DFT results

gaseous Ir(MeCp)⁻, quartet, anion of: (methylcyclopentadienyl)iridium
functional: ωB97X-D3(BJ)
Hirshfeld charge on the Ir atom: -0.45 e
Hirshfeld charge on the methylcyclopentadienyl ligand: -0.55 e
Hirshfeld spin population on the Ir atom: 2.54
Hirshfeld spin population on the methylcyclopentadienyl ligand: 0.46

gaseous IrH3, name: iridium trihydride
functional: ωB97X-D3(BJ)
Hirshfeld charge on the Ir atom: 0.10 e
Hirshfeld charge on each H atom: -0.03 e